{"compound": "rutile (101) TiO2/ZrO2 SL", "system": "stress-free stack of alternating 2- and 1-cation-plane slabs, P21/c, ideal rutile coordinate system, evaluated for one domain at 0 K and constant strain", "method": "LDA", "remark": "the same calculation in r2SCAN+rVV10 missed its lab check; the rutile cell can't hold a distortion that may lower it; undoped rutile TiO2 comes out much too soft", "lowest principal value of the static dielectric constant κ": 78.8, "middle principal value of the diagonalised static permittivity tensor": 129, "ε_static (largest eigenvalue)": 135}
{"compound": "anatase TiO2 with 1 Nd for Ti and 1 interstitial H in 8 formula units", "system": "lowest arrangement found, stress-free, space group P1, the ideal anatase cell's axes a ≤ b, single domain at 0 K and fixed strain", "method": "LDA", "remark": "the same calculation in r2SCAN+rVV10 missed its lab check; the cell is polar, so this may be a frozen ferroelectric's response", "lowest principal value of the static dielectric constant κ": 23.3, "middle principal value of the diagonalised static permittivity tensor": 31.1, "ε_static (largest eigenvalue)": 37.6}
{"compound": "anatase-phase TiO2 with 4 Al substituted for Ti and 2 O atoms removed in a cell of 12 formula units", "system": "space group P1, single quasi-random configuration, referred to ideal anatase axes with a ≤ b, one domain at 0 K, cell clamped at its stress-free size and shape", "method": "LDA", "remark": "the same calculation in r2SCAN+rVV10 missed its lab check", "lowest principal value of the static dielectric constant κ": 12.4, "middle principal value of the diagonalised static permittivity tensor": 14.2, "ε_static (largest eigenvalue)": 17.5}
{"compound": "perovskite SrZrO3", "system": "(001) film at +1% biaxial strain, space group Pnma, pseudocubic axes a ≤ b, single domain at 0 K and fixed strain", "method": "r2SCAN+rVV10 with PBEsol's Born charges and ε∞", "remark": "not checked against measurements", "lowest principal value of the static dielectric constant κ": 33.7, "middle principal value of the diagonalised static permittivity tensor": 35.3, "ε_static (largest eigenvalue)": 42.0}
{"compound": "Zn/Sb co-substituted anatase TiO2 with 1 Zn and 2 Sb on the Ti sublattice per 8 f.u.", "system": "lowest-energy configuration found, relaxed to zero stress, space group P2, parent anatase axes with a ≤ b, single domain at 0 K and constant strain", "method": "r2SCAN+rVV10 with PBEsol's Born charges and ε∞", "remark": "this method missed its lab check", "lowest principal value of the static dielectric constant κ": 18.2, "middle principal value of the diagonalised static permittivity tensor": 26.8, "ε_static (largest eigenvalue)": 34.0}
{"compound": "rutile (110) TiO2/HfO2 SL", "system": "single-domain P-1 phase at 0 K, repeating sequence of 2 and 2 cation layers, strain clamped at the stress-free state, undistorted rutile axes with a ≤ b", "method": "PBEsol", "remark": "the same calculation in r2SCAN+rVV10 missed its lab check; undoped rutile TiO2 comes out much too soft", "lowest principal value of the static dielectric constant κ": 23.6, "middle principal value of the diagonalised static permittivity tensor": 44.3, "ε_static (largest eigenvalue)": 86.1}
{"compound": "rutile TiO2 supercell (16 formula units) containing 1 oxygen vacancy and 2 Sc substituting for Ti", "system": "lowest in energy of the configurations sampled, zero-stress P1 structure, undistorted rutile axes a ≤ b, monodomain at 0 K with strain held fixed", "method": "r2SCAN+rVV10 with PBEsol's Born charges and ε∞", "remark": "this method missed its lab check; the rutile cell can't hold a distortion that may lower it; a very soft mode makes the permittivity uncertain along one axis; the cell is polar, so this may be a frozen ferroelectric's response; undoped rutile TiO2 comes out much too soft", "lowest principal value of the static dielectric constant κ": 39.2, "middle principal value of the diagonalised static permittivity tensor": 95.8, "ε_static (largest eigenvalue)": 319}
{"compound": "layered Ruddlesden-Popper perovskite Ba3Ti2O7", "system": "stress-free, space group Fmm2, the ideal Ruddlesden-Popper cell's axes a ≤ b, single domain at 0 K and fixed strain", "method": "PBEsol", "remark": "the same calculation in r2SCAN+rVV10 missed its lab check; functionals disagree over twofold along one direction; functionals disagree on how polar it is; the cell is polar, so this may be a frozen ferroelectric's response", "lowest principal value of the static dielectric constant κ": 28.7, "middle principal value of the diagonalised static permittivity tensor": 55.0, "ε_static (largest eigenvalue)": 86.2}
{"compound": "TiO2 in the rutile structure", "system": "(110) film strained 50% of the way to the lattice of SnO2, space group Ima2, the ideal rutile cell's axes a ≤ b, single domain at 0 K and fixed strain", "method": "PBEsol", "remark": "the same calculation in r2SCAN+rVV10 missed its lab check; the cell is polar, so this may be a frozen ferroelectric's response; its symmetry isn't settled; undoped rutile TiO2 comes out much too soft", "lowest principal value of the static dielectric constant κ": 58.4, "middle principal value of the diagonalised static permittivity tensor": 133, "ε_static (largest eigenvalue)": 213}
{"compound": "rutile TiO2 supercell (16 formula units) containing 1 oxygen vacancy and 1 Sr substituting for Ti", "system": "most stable arrangement identified, unstressed, Cm (No. 8), ideal rutile frame with a ≤ b, mechanically clamped monodomain at 0 K", "method": "r2SCAN+rVV10 with PBEsol's Born charges and ε∞", "remark": "this method missed its lab check; the rutile cell is partly reconstructed; the rutile cell can't hold a distortion that may lower it; the cell is polar, so this may be a frozen ferroelectric's response; undoped rutile TiO2 comes out much too soft", "lowest principal value of the static dielectric constant κ": 57.5, "middle principal value of the diagonalised static permittivity tensor": 120, "ε_static (largest eigenvalue)": 202}
{"compound": "rutile TiO2 with 2 Al for Ti and 1 O vacancy in 16 formula units", "system": "lowest arrangement found, (101) film clamped to the lattice of IrO2, space group Cm, the ideal rutile cell's axes, single domain at 0 K and fixed strain", "method": "LDA", "remark": "the same calculation in r2SCAN+rVV10 missed its lab check; the rutile cell can't hold a distortion that may lower it; functionals give different space groups; for one orientation of the dopants; the cell is polar, so this may be a frozen ferroelectric's response; undoped rutile TiO2 comes out much too soft", "lowest principal value of the static dielectric constant κ": 57.7, "middle principal value of the diagonalised static permittivity tensor": 90.3, "ε_static (largest eigenvalue)": 348}
{"compound": "anatase TiO2 supercell of 8 formula units containing 1 substitutional Zn (Ti site) and 1 interstitial Zn", "system": "lowest-energy configuration found, relaxed to zero stress, space group P1, parent anatase axes with a ≤ b, single domain at 0 K and constant strain", "method": "r2SCAN+rVV10 with PBEsol's Born charges and ε∞", "remark": "this method missed its lab check; the cell is polar, so this may be a frozen ferroelectric's response", "lowest principal value of the static dielectric constant κ": 23.4, "middle principal value of the diagonalised static permittivity tensor": 40.7, "ε_static (largest eigenvalue)": 62.8}
{"compound": "periodic (111) heterostructure of alternating SrTiO3 and SrZrO3 perovskite layers", "system": "2 and 2 cation planes in turn, stress-free, space group Pc, pseudocubic axes a ≤ b ≤ c, single domain at 0 K and fixed strain", "method": "r2SCAN+rVV10 with PBEsol's Born charges and ε∞", "remark": "this method missed its lab check; omits the quantum motion that keeps real SrTiO3 non-polar", "lowest principal value of the static dielectric constant κ": 76.6, "middle principal value of the diagonalised static permittivity tensor": 129, "ε_static (largest eigenvalue)": 166}
{"compound": "TiO2 in the rutile structure", "system": "(101) film strained 50% of the way to the lattice of IrO2, space group P21/c, the ideal rutile cell's axes, single domain at 0 K and fixed strain", "method": "LDA", "remark": "the same calculation in r2SCAN+rVV10 missed its lab check; functionals disagree over twofold along one direction; undoped rutile TiO2 comes out much too soft", "lowest principal value of the static dielectric constant κ": 159, "middle principal value of the diagonalised static permittivity tensor": 200, "ε_static (largest eigenvalue)": 292}
{"compound": "anatase TiO2 with 2 Sc for Ti and 2 Cl for O in 8 formula units", "system": "lowest arrangement found, stress-free, space group P1, the ideal anatase cell's axes a ≤ b, single domain at 0 K and fixed strain", "method": "r2SCAN+rVV10 with PBEsol's Born charges and ε∞", "remark": "this method missed its lab check", "lowest principal value of the static dielectric constant κ": 9.79, "middle principal value of the diagonalised static permittivity tensor": 35.1, "ε_static (largest eigenvalue)": 37.6}
{"compound": "anatase-type TiO2 containing 1 oxygen vacancy and 2 Ti-site Er for every 16 formula units", "system": "lowest arrangement found, stress-free, space group Pm, the ideal anatase cell's axes a ≤ b, single domain at 0 K and fixed strain", "method": "LDA", "remark": "the same calculation in r2SCAN+rVV10 missed its lab check; the anatase cell is probably only metastable; a very soft mode makes the permittivity uncertain along one axis; functionals disagree on whether it's polar; the cell is polar, so this may be a frozen ferroelectric's response", "lowest principal value of the static dielectric constant κ": 22.5, "middle principal value of the diagonalised static permittivity tensor": 52.3, "ε_static (largest eigenvalue)": 139}
{"compound": "rocksalt MgO with 2 Mg replaced by Sr in a supercell of 16 formula units", "system": "one quasi-random cell, stress-free, space group Fmmm, pseudocubic axes a ≤ b ≤ c, single domain at 0 K and fixed strain", "method": "r2SCAN+rVV10 with PBEsol's Born charges and ε∞", "remark": "this method missed its lab check; r2SCAN+rVV10 misses the rise in permittivity seen in real (Be,Mg)O films", "lowest principal value of the static dielectric constant κ": 14.4, "middle principal value of the diagonalised static permittivity tensor": 17.8, "ε_static (largest eigenvalue)": 19.8}
{"compound": "rutile TiO2 supercell (16 formula units) containing 1 oxygen vacancy and 2 Al substituting for Ti", "system": "lowest arrangement found, (100) film at -2% biaxial strain, space group Cm, the ideal rutile cell's axes, single domain at 0 K and fixed strain", "method": "r2SCAN+rVV10 with PBEsol's Born charges and ε∞", "remark": "this method missed its lab check; the rutile cell can't hold a distortion that may lower it; undoped rutile TiO2 comes out much too soft", "lowest principal value of the static dielectric constant κ": 51.6, "middle principal value of the diagonalised static permittivity tensor": 92.2, "ε_static (largest eigenvalue)": 166}
{"compound": "rutile TiO2 with 2 Zn for Ti and 2 O vacancies in 8 formula units", "system": "lowest arrangement found, stress-free, space group P1, the ideal rutile cell's axes a ≤ b, single domain at 0 K and fixed strain", "method": "LDA", "remark": "the same calculation in r2SCAN+rVV10 missed its lab check; the rutile cell is probably only metastable; the cell is polar, so this may be a frozen ferroelectric's response; undoped rutile TiO2 comes out much too soft", "lowest principal value of the static dielectric constant κ": 23.5, "middle principal value of the diagonalised static permittivity tensor": 33.8, "ε_static (largest eigenvalue)": 35.4}
{"compound": "rutile TiO2 supercell (16 formula units) containing 1 oxygen vacancy and 1 Be substituting for Ti", "system": "lowest in energy of the configurations sampled, zero-stress P1 structure, undistorted rutile axes a ≤ b, monodomain at 0 K with strain held fixed", "method": "PBEsol", "remark": "the same calculation in r2SCAN+rVV10 missed its lab check; the rutile cell is partly reconstructed; the rutile cell can't hold a distortion that may lower it; the cell is polar, so this may be a frozen ferroelectric's response; undoped rutile TiO2 comes out much too soft", "lowest principal value of the static dielectric constant κ": 77.3, "middle principal value of the diagonalised static permittivity tensor": 127, "ε_static (largest eigenvalue)": 260}
{"compound": "perovskite polymorph of BaZrO3", "system": "(110) film at -2% biaxial strain, space group Imma, pseudocubic axes a ≤ b, single domain at 0 K and fixed strain", "method": "PBEsol", "remark": "not checked against measurements", "lowest principal value of the static dielectric constant κ": 36.9, "middle principal value of the diagonalised static permittivity tensor": 46.1, "ε_static (largest eigenvalue)": 49.6}
{"compound": "perovskite-phase SrTiO3 with Hf occupying 1 of the Ti sites in 4 formula units", "system": "(110) epi film, biaxial strain -2%, SG P1, pc axes a ≤ b, single domain, 0 K, const. strain", "method": "LDA", "remark": "the same calculation in r2SCAN+rVV10 missed its lab check; for one orientation of the dopants; the cell is polar, so this may be a frozen ferroelectric's response; omits the quantum motion that keeps real SrTiO3 non-polar", "lowest principal value of the static dielectric constant κ": 108, "middle principal value of the diagonalised static permittivity tensor": 129, "ε_static (largest eigenvalue)": 215}
{"compound": "Ruddlesden-Popper Sr3Ti2O7 with 2 Sr replaced by Ba per 2 formula units", "system": "lowest arrangement found, stress-free, space group I4/mmm, the ideal Ruddlesden-Popper cell's axes a ≤ b, single domain at 0 K and fixed strain", "method": "LDA", "remark": "the same calculation in r2SCAN+rVV10 missed its lab check; functionals disagree over twofold along one direction", "lowest principal value of the static dielectric constant κ": 28.5, "middle principal value of the diagonalised static permittivity tensor": 144, "ε_static (largest eigenvalue)": 148}
{"compound": "rutile TiO2 with 1 Ti replaced by Al and 1 by Ta in a supercell of 8 formula units", "system": "single-domain epitaxial (001) film at 0 K, biaxial strain of 0%, fixed cell, most stable of the arrangements tested, Cm phase, ideal rutile frame with a ≤ b", "method": "r2SCAN+rVV10 with PBEsol's Born charges and ε∞", "remark": "this method missed its lab check; the cell is polar, so this may be a frozen ferroelectric's response; undoped rutile TiO2 comes out much too soft", "lowest principal value of the static dielectric constant κ": 85.3, "middle principal value of the diagonalised static permittivity tensor": 88.9, "ε_static (largest eigenvalue)": 146}
{"compound": "periodic (111) heterostructure of alternating SrTiO3 and BaTiO3 perovskite layers", "system": "period of 1 + 3 cation planes, relaxed to zero stress, R3m, pseudocubic frame with a ≤ b ≤ c, mechanically clamped single-domain response at 0 K", "method": "LDA", "remark": "the same calculation in r2SCAN+rVV10 missed its lab check; functionals disagree over twofold along one direction; the cell is polar, so this may be a frozen ferroelectric's response; omits the quantum motion that keeps real SrTiO3 non-polar", "lowest principal value of the static dielectric constant κ": 84.2, "middle principal value of the diagonalised static permittivity tensor": 182, "ε_static (largest eigenvalue)": 201}
{"compound": "rutile TiO2 with 1 Ti replaced by Y and 1 by Ta in a supercell of 16 formula units", "system": "most stable arrangement identified, unstressed, Cm (No. 8), ideal rutile frame with a ≤ b, mechanically clamped monodomain at 0 K", "method": "PBEsol", "remark": "the same calculation in r2SCAN+rVV10 missed its lab check; the rutile cell can't hold a distortion that may lower it; functionals disagree on how polar it is; undoped rutile TiO2 comes out much too soft", "lowest principal value of the static dielectric constant κ": 189, "middle principal value of the diagonalised static permittivity tensor": 232, "ε_static (largest eigenvalue)": 349}
{"compound": "perovskite SrTiO3 with 4 La for Sr and 4 Sc for Ti in 8 formula units", "system": "one quasi-random cell, stress-free, space group P1, pseudocubic axes a ≤ b ≤ c, single domain at 0 K and fixed strain", "method": "r2SCAN+rVV10 with PBEsol's Born charges and ε∞", "remark": "this method missed its lab check; the cell is polar, so this may be a frozen ferroelectric's response; omits the quantum motion that keeps real SrTiO3 non-polar", "lowest principal value of the static dielectric constant κ": 46.8, "middle principal value of the diagonalised static permittivity tensor": 46.9, "ε_static (largest eigenvalue)": 60.2}
{"compound": "rutile TiO2 supercell (8 formula units) containing 1 oxygen vacancy and 1 Mg substituting for Ti", "system": "most stable arrangement identified, unstressed, Cm (No. 8), ideal rutile frame with a ≤ b, mechanically clamped monodomain at 0 K", "method": "PBEsol", "remark": "the same calculation in r2SCAN+rVV10 missed its lab check; the cell is polar, so this may be a frozen ferroelectric's response; undoped rutile TiO2 comes out much too soft", "lowest principal value of the static dielectric constant κ": 71.8, "middle principal value of the diagonalised static permittivity tensor": 99.3, "ε_static (largest eigenvalue)": 142}
{"compound": "(Al, Ta) co-doped BaTiO3 perovskite (1 Al and 1 Ta on Ti sites per 8 f.u.)", "system": "stress-free monoclinic cell (Cm), most stable ordering examined, a ≤ b ≤ c in pseudocubic notation, constant-strain values for one domain at 0 K", "method": "LDA", "remark": "the same calculation in r2SCAN+rVV10 missed its lab check; the cell is polar, so this may be a frozen ferroelectric's response", "lowest principal value of the static dielectric constant κ": 67.9, "middle principal value of the diagonalised static permittivity tensor": 96.2, "ε_static (largest eigenvalue)": 103}
{"compound": "anatase-structured TiO2", "system": "(101) film biaxially strained by -2%, C2/m structure, indexed on the parent anatase cell, single domain, clamped at constant strain, 0 K", "method": "PBEsol", "remark": "the same calculation in r2SCAN+rVV10 missed its lab check", "lowest principal value of the static dielectric constant κ": 26.1, "middle principal value of the diagonalised static permittivity tensor": 44.5, "ε_static (largest eigenvalue)": 71.9}
{"compound": "rutile TiO2 with 2 La for Ti and 1 O vacancy in 12 formula units", "system": "lowest arrangement found, stress-free, space group P1, the ideal rutile cell's axes a ≤ b, single domain at 0 K and fixed strain", "method": "PBEsol", "remark": "the same calculation in r2SCAN+rVV10 missed its lab check; the rutile cell is probably only metastable; the rutile cell is partly reconstructed; the rutile cell can't hold a distortion that may lower it; the cell is polar, so this may be a frozen ferroelectric's response; undoped rutile TiO2 comes out much too soft", "lowest principal value of the static dielectric constant κ": 37.0, "middle principal value of the diagonalised static permittivity tensor": 39.2, "ε_static (largest eigenvalue)": 76.4}
{"compound": "rutile (101) TiO2/HfO2 SL", "system": "stress-free stack of alternating 2- and 1-cation-plane slabs, P21/c, ideal rutile coordinate system, evaluated for one domain at 0 K and constant strain", "method": "r2SCAN+rVV10 with PBEsol's Born charges and ε∞", "remark": "this method missed its lab check; the rutile cell can't hold a distortion that may lower it; undoped rutile TiO2 comes out much too soft", "lowest principal value of the static dielectric constant κ": 72.1, "middle principal value of the diagonalised static permittivity tensor": 196, "ε_static (largest eigenvalue)": 230}